Computed values

ωB97X-D3(BJ) gives the TS for the homogeneous vapor-phase exchange of ligands that converts HfCl4 and SiF4 into HfCl3F and SiClF3 (singlet PES) an interatomic distance R(Hf-Cl) of the cleaving bond of 2.51 angstrom, a MBO(Hf–Cl) for the breaking bond of 0.63, an interatomic distance R(Si-F) of the cleaving bond of 1.75 angstrom, a MBO(Si–F) for the breaking bond of 0.72, an incipient Hf–F bond distance of 2.17 angstrom and a Mayer bond order (MBO) of the Hf–F bond being formed of 0.37.
r²SCAN molecular dynamics gives a recoiling F atom in aluminium trifluoride (AlF3) (α-AlF3, 2 Al neighbours, 176-atom supercell at 0 K, PKA direction ≈3° from [-1010], 78° from the closest bond direction, impact parameter 0.2 Å with the F atom 3.4 Å ahead, single trajectory at E_PKA = 20.6 eV) a PKA displacement at t = 340.92 fs of 3.32 angstrom.
RPBE on r²SCAN geometries predicts that P substituting for Ta in amorphous Ta75Si25 (averaged over sites) (remark: not checked against measurements; a learned potential made the glass; only 2 sites gave a value; sites were chosen for an easy hop of the host's atom) has a solute–vacancy binding energy for an adjacent Ta vacancy (positive = attraction) of -0.08 eV, a ΔE‡ for the hop into a neighboring Ta vacancy of 0.84 eV and a Q − Q_self for the vacancy hop, with Ta as the self-diffusing atom (barrier difference less binding) of 0.49 eV.
DFT-HSE06 predicts that interstitial Cl in Si2N2O [Cmc21] (in the lowest form on its migration path) (remark: not checked against measurements) has a relaxation volume for q = +1, EF at the VBM of 5.7 Å^3 and an Ω_rel for q = +1 with EF at the conduction-band minimum of 15.0 Å^3.